First-principles data

- alpha-quartz SiO2 [P3221], interstitial Ir, charge +1, spin 1, about C2 symmetry, nucleus: O with 2 Si at 1.61 to 1.62 Å, 3.59 Å from the atom with the most spin, mean of 2 alike: HSE isotropic ¹⁷O HFCC -0.72 MHz, ¹⁷O dipolar hyperfine coupling T (A∥ = a<sub>iso</sub> + 2T) -0.31 MHz, ¹⁷O nuclear quadrupole coupling e²Qq/h -5.34 MHz, quadrupole asymmetry parameter 0.30, spin-up minus spin-down electron count in the atom's Voronoi cell 0.003 electrons, p contribution to the site's PAW-sphere spin magnetisation 0.001 electrons
- a-HfO<sub>2</sub> with 6.7 F/nm², reaction Hf* + 4 F* + 2 HI(g) → Hf vacancy + HfF2I2(g) + 2 HF(g) at a top Hf atom (originally bonded to 5 F and 1 O), 1.19 nm² slab cell: HSE06-D3(BJ)//r²SCAN+rVV10 (remark: r2SCAN+rVV10 missed its lab check on which materials etch; one patch of a glass that a learned potential made; the surface is metastable, as it has a lower form) overall reaction energy per atom removed 4.43 eV
- amorphous In-Ga-Zn oxide (In:Ga:Zn = 1:1:4), O atom (bonded to 1 In and 3 Zn at 1.95 to 2.27 Å), defect-free, quenched sample 1: r²SCAN (remark: such values missed their lab check; a learned potential made the glass) NQCC C_Q for ¹⁷O -1.93 MHz, η (EFG) 0.49
- TiN/AlN/TiN stack in short circuit ((0001)-oriented wurtzite film, Ti-terminated (111) electrodes), 6 cation planes thick, rock-salt TiN strained to fit the film, abrupt single-domain model, at the interface that the polarization points away from: r²SCAN+rVV10 (remark: not checked against measurements) N(film)–Ti(electrode) contacts per unit interface area 12.0 per nm², shortest distance from a film nitrogen atom to an electrode titanium atom 2.03 Å, interatomic distance averaged over N(film)···Ti(electrode) contacts 2.03 Å, Al(film)–Ti(electrode) contacts per unit interface area 36.0 per nm², shortest distance from a film aluminum atom to an electrode titanium atom 3.17 Å, interatomic distance averaged over Al(film)···Ti(electrode) contacts 3.17 Å